DFT results

compound, symmetry, theory, result
intermetallic Pd6InPb, P4/mmm, DFT-LDA, density 12.72 g/cm³; mean distance to the nearest neighbour 2.784 Å; mean distance from In to its 12 nearest neighbours 2.796 Å; mean distance from Pb to its 12 nearest neighbours 2.822 Å
NbTaTi2Si2Ge2, Pmm2, GGA-PBE, density 7.431 g/cm³; mean distance to the nearest neighbour 2.582 Å; lattice constant a 3.620 Å; lattice constant b 4.651 Å; lattice constant c 7.578 Å; mean distance from Nb to its 12 nearest neighbours 2.858 Å
Sn3Li4GeN4O4, P1, GGA-PBEsol, density 4.810 g/cm³; mean distance to the nearest neighbour 1.908 Å; lattice constant a 5.251 Å; lattice constant b 5.680 Å; lattice constant c 6.674 Å; mean distance from Sn to its 4 nearest neighbours 2.039 Å
ZrHfSi2O8, I-4m2, GGA-PBEsol, density 5.767 g/cm³; mean distance to the nearest neighbour 1.720 Å; lattice constant a 6.608 Å; lattice constant c 5.986 Å; mean distance from Hf to its 8 nearest neighbours 2.187 Å; mean distance from Zr to its 8 nearest neighbours 2.192 Å